Simulation summary

InCuCa2O3S (P4/nmm, #129)
functional: MACE-MPA-0 (machine-learned potential)
remark: without LO-TO splitting
highest optical phonon frequency at Γ: 664 cm-1

Al5Au3 (Pmmm, #47)
functional: DFT (PBEsol)
remark: without LO-TO splitting
highest optical phonon frequency at Γ: 303 cm-1

Hf2SnBaO6 (Pmm2, #25)
functional: SevenNet-l3i5 (machine-learned potential)
remark: without LO-TO splitting
highest optical phonon frequency at Γ: 666 cm-1

Au3Cu2Ge (Cmmm, #65)
functional: r2SCAN meta-GGA
remark: without LO-TO splitting
highest optical phonon frequency at Γ: 159 cm-1

La6GePb2 (Amm2, #38)
functional: SevenNet-0 (machine-learned potential)
remark: doubtful; without LO-TO splitting
highest optical phonon frequency at Γ: 133 cm-1

Sc4SiSe3 (Cmmm, #65)
functional: DFT (PBEsol)
remark: without LO-TO splitting
highest optical phonon frequency at Γ: 358 cm-1

ordered W0.5Mo0.5IrCo2 (Amm2, #38)
functional: SevenNet-0 (machine-learned potential)
remark: without LO-TO splitting
highest optical phonon frequency at Γ: 239 cm-1

Ga2CuPd (P4/mmm, #123)
functional: DFT (PBEsol)
remark: without LO-TO splitting
highest optical phonon frequency at Γ: 211 cm-1